DFT results

BN, Ge substituting for B in a sheet, 1 in 16 by RPBE (remark: doubtful) -> IP 4.91 eV
TaSiC2 [P3m1] by PBE -> a-axis lattice constant 3.217 Å, unit-cell parameter c 16.66 Å